Simulation summary

SnWMoSeS5 in #8 by PET-OMat-S (machine-learned potential) (remark: doubtful: it includes the strain energy of another functional's geometry) → energy of mixing from SnWMoS6 and SnWMoSe6 in the Cm structure -4.869 meV/atom
SnWMoSe5S in Cm by LDA (remark: doubtful: it includes the strain energy of another functional's geometry) → energy of mixing from SnWMoS6 and SnWMoSe6 in the Cm structure -7.953 meV/atom